Calculated properties

1. Li2TaNbO6 [R-3], -1.2% (0001) biaxial strain: PBEsol0 computed lowest direct band-gap energy E_dir 5.198 eV
2. PrV4In4Al4 [I4/mmm]: DFT-PBE cell length a 9.601 Å, cell parameter along the c axis 5.453 Å
3. Co2Pt2PdNi [C2/m]: BLYP computed Eg 0.0 eV
4. Pt2GaSb [Pmn2_1], -1.2% (001) biaxial strain: DFT-PBEsol computed Eg 0.0 eV